Computed values

Crystal; System; Method; Remark; Core-level Cu 2p3/2 binding energy (from the Fermi level, calibrated to one measured line) [eV]; Core-level Cu 2p3/2 binding-energy shift (relative to the substrate's own line) [eV]
bare Cu(111) slab; "surface Cu atom (bonded to 9 Cu, and to C of the adsorbate; 0.1 Å above the adsorbate-free surface's top heavy atom; one of 3 alike) beside reacted ZnMe2 (split into CH3Zn (on Cu) and CH3 (on Cu)), surface concentration Γ = 1.14 nm⁻²"; PBEsol ΔSCF on r2SCAN+rVV10 geometries; "its lab check passed, but had no case like this; other products may be lower"; 932.65; -0.16